Task: estimate the r2SCAN+D3(BJ) result for a neutral Br-on-S antisite in demicheleite-(Br) (BiSBr) in Pnma (24-atom cell, from the pure elements).
Answer: E_form 0.7 eV

Task: estimate the PBE result for a neutral magnesium-on-lithium antisite (Mg_Li) in Nowotny–Juza LiMgAs (48-atom simulation cell) (remark: doubtful: the moment doesn't fit the electron count, so bands are partly filled on this k-mesh).
Answer: total spin magnetic moment of the cell 0.701 Bohr magnetons and maximum local spin moment 0.004 Bohr magnetons